First-principles data

r²SCAN+rVV10 gives Ag3SbS4 (C2) a density of 5.14 g/cm³, an energy above competing phases of 36 meV/atom and a cohesive energy of 3.21 eV/atom.